DFT results

When a surface O atom (bonded to Si, and to Sb of the adsorbate; 0.4 Å below the adsorbate-free surface's top heavy atom) beside the adsorbed product of the step O-H* + SbI3 → O-SbI2* + HI on α-cristobalite SiO2 (101) with silanol number αOH = 4.9 nm⁻² (single silanols) (adsorbate coverage of 0.61 per nm²) is calculated with PBEsol ΔSCF on r2SCAN+rVV10 geometries (remark: its lab check passed, but had no case like this; the product may have lower forms; less sure, as electrons probably drifted into a level that the hole pulls down), the O 1s core-level binding energy (CLBE, from the surface's pre-adsorption vacuum level, aligned to one measured peak) is 537.01 eV and the EB(O 1s) − EB(substrate O 1s) is -0.93 eV.